oxammite (C<sub>2</sub>H<sub>10</sub>N<sub>2</sub>O<sub>5</sub>), +2.4% equibiaxial strain in (100), other strain components zero by RS-DDH → computed energy band gap 7.61 eV